Calculated properties

Formula; Symmetry; measured; Functional; Result
V2Cu; P21/m; -; OFR2; "density 7.35 g/cm³; states at Fermi level 1.16 per eV per atom"
Ca3MoN4; Pmn21; -; DFT (r2SCAN); "density 3.46 g/cm³; energy above competing phases -70 meV/atom; cohesive energy 5.09 eV/atom"
Sc7BCl12; R3; -; DFT (r2SCAN); "density 2.83 g/cm³; energy above competing phases -19 meV/atom; cohesive energy 4.64 eV/atom"
tetragonal Sr4As2O; I4/mmm, #139; -; r²SCAN+rVV10; "density 4.52 g/cm³; energy above competing phases -43 meV/atom; cohesive energy 4.27 eV/atom"
SrY2Si3O10; P-1; -; r²SCAN+rVV10; "density 4.17 g/cm³; energy above competing phases -9 meV/atom; cohesive energy 6.84 eV/atom"
hexagonal La-Hg compound LaHg3; P63/mmc, #194; density 12.3 g/cm³ (Ni3Sn type, hexagonal, X-ray density, calculated from measured cell); DFT (r2SCAN); "density 11.86 g/cm³; energy above competing phases -23 meV/atom; cohesive energy 1.83 eV/atom; states at Fermi level 0.65 per eV per atom"
A-lanthanum oxide; -; density 6.51 g/cm³ (theoretical full density), cohesive energy 7.04 eV per atom; r²SCAN+rVV10; "density 6.66 g/cm³; energy above competing phases -453 meV/atom; cohesive energy 7.14 eV/atom"
tetragonal LaPd2GeSb; P4/nmm, #129; -; r²SCAN+rVV10; "density 8.64 g/cm³; energy above competing phases 89 meV/atom; cohesive energy 4.87 eV/atom; states at Fermi level 0.52 per eV per atom"